Calculations on ordered Rb0.25K0.75O2 (I4/mmm) with r2SCAN yield an effective mass of holes in the a–b plane of 2.9 mₑ.
Calculations on GdBa2Cl7 (P21/c) with r²SCAN+rVV10 yield a hole effective mass at 4° from the normal to the bc plane of 7.0 mₑ, a hole effective mass along the b axis of 28 mₑ and a mh at 4° to [001] of 34 mₑ.
Calculations on C12H11IN2S (Cc) with r²SCAN+rVV10 yield a hole effective mass along [101] of 1.1 mₑ.
With r²SCAN+rVV10, we obtain for C10H4Br4N2 (Cc) a hole eff. mass (10° from [10−1]) of 5.4 mₑ, a hole eff. mass (11° from [101]) of 16 mₑ and a hole effective mass along the b axis of 45 mₑ.
Calculations on La2CaS2F4 (I4/mmm) with r2SCAN yield an effective mass of holes in the a–b plane of 0.56 mₑ and a hole effective mass along [001] of 30 mₑ.
With r2SCAN, we obtain for NaAgPdCl6 (P42nm) an effective mass of holes in the a–b plane of 3.9 mₑ and a hole effective mass along [001] of 5.9 mₑ.
Calculations on VCaP2O7 (P21/c) with r²SCAN+U yield a hole effective mass at 10° from the normal to the ab plane of 43 mₑ.
With r²SCAN+rVV10, we obtain for BiTlLiRb (R3m) an effective mass of holes in the a–b plane of 0.59 mₑ and a hole effective mass along [001] of 0.28 mₑ.
With r²SCAN+rVV10, we obtain for Nb2S9 (P-1) a hole effective mass at 40° from the normal to the ab plane of 2.3 mₑ, a hole effective mass mh* at 14° from [010] of 3.7 mₑ and a mh* (39° from a) of 9.4 mₑ.
Calculations on TiNiCa3O6 (R-3c) with r²SCAN+U yield an effective mass of holes in the a–b plane of 8.0 mₑ and a hole effective mass along [001] of 5.8 mₑ.
With r2SCAN, we obtain for Li2SrCeF8 (I-4) an effective mass of holes in the a–b plane of 19 mₑ and a hole effective mass along [001] of 27 mₑ.
With r2SCAN, we obtain for RhZnNa2F7 (Imma) a hole effective mass along the b axis of 11 mₑ, a hole effective mass along [001] of 14 mₑ and a hole effective mass along the a axis of 15 mₑ.
With r2SCAN, we obtain for CoLiN (Pnma) a hole effective mass along the b axis of 1.6 mₑ, a hole effective mass along [001] of 1.7 mₑ and a hole effective mass along the a axis of 3.8 mₑ.
Calculations on ErDy2Rb3O6 (C2/m) with r2SCAN yield a hole effective mass along the a axis of 1.8 mₑ, a hole effective mass along the b axis of 1.9 mₑ and a hole effective mass mh* normal to the (001) plane of 3.5 mₑ.
Calculations on InBiTeO6 (P-31c) with r2SCAN yield an effective mass of holes in the a–b plane of 0.81 mₑ and a hole effective mass along [001] of 0.64 mₑ.
Calculations on C18H26F12HgN2P2S2 (P-1) with r²SCAN+rVV10 yield a hole eff. mass (6° from [110]) of 3.2 mₑ and a hole eff. mass (25° from [1−10]) of 21 mₑ.